Computed values

crystal; theory; distance to the nearest Se atom (at its lowest site) [Å]; height above the clean surface's outermost atom (at its lowest site) [Å]; Bader charge (at its lowest site) [e]; magnitude of its Hirshfeld spin moment (at its lowest site) [μB]
one Mo adatom on monolayer WSe2 stretched biaxially by 1.5%; r2SCAN+rVV10; 2.82; 2.05; 0.36; 4.96